Computed values

* NiCo4Ir (C2): PBEsol average distance from Co to its 12 nearest neighbors 2.502 Å
* Al2NiCoTi (Pc), 2 + 2 superlattice: PBEsol average distance from Co to its 12 nearest neighbors 2.613 Å, average distance from Ni to its 12 nearest neighbors 2.620 Å